Simulation summary

| compound | system | theory | remark | net spin on the atom (in its Voronoi cell) [electrons] |
|---|---|---|---|---|
| diamond cubic silicon | Re at a substitutional site, charge 0, spin 1/2, about D2d symmetry, nucleus: Si with 4 Si at 2.35 to 2.36 Å, 4.52 Å from the atom with the most spin, mean of 4 alike | DD-PBE0 on HSE06 geometries | a mean over unlike nuclei or directions | 0.001 |